HISS predicts that Fe on Mg's site in MgO in Fm-3m (net spin 4 μB at charge +2 and 5 μB at charge +1) (remark: such values missed their lab check) has a ħΩ (charge +2, +2/+1 configuration coordinate) of 59 meV, a reorganization energy in charge state +1, from the optimized geometry of charge state +2 of 1.63 eV, a Huang–Rhys factor S for relaxation in charge state +1 from the geometry of charge state +2 of 25, a ħΩ (charge +1, +2/+1 configuration coordinate) of 60 meV and a spectral width of the emission at T = 0 K (e⁻ capture, initial q = +2) of 0.84 eV. DD-r2SCAN predicts that a nitrogen substitutional on oxygen (NO) in rutile tin dioxide in P4_2/mnm (total spin moment of 1 μB in the +4 charge state and 2 μB in the +3 charge state, with a metastable structure in the +4 charge state) (remark: it has rearranged away from the named sites; the same atoms are lower as another defect; one charge is never the lowest (negative U); an unsure charge correction; one vibration describes it poorly; such values missed their lab check) has a ħΩ (charge +4, +4/+3 configuration coordinate) of 69 meV and a ħΩ (charge +3, +4/+3 configuration coordinate) of 32 meV. r2SCAN meta-GGA predicts that a sulfur substitutional on oxygen (SO) in HfZrO4 (HZO) in Pc (O site, 2 Hf + 1 Zr neighbours at a mean 2.11 Å, net moment 1 μB at charge +3 and 0 μB at charge +2, metastable form at charge +3) (remark: one charge is never the lowest (negative U); one charge would lose its carrier to a band; such values missed their lab check) has a ħΩ (charge +3, +3/+2 configuration coordinate) of 23 meV, a reorganization energy in charge state +2, from the optimized geometry of charge state +3 of 1.00 eV, a Huang–Rhys factor S for relaxation in charge state +2 from the geometry of charge state +3 of 28, a ħΩ (charge +2, +3/+2 configuration coordinate) of 29 meV and a spectral width of the emission at T = 0 K (e⁻ capture, initial q = +3) of 0.54 eV.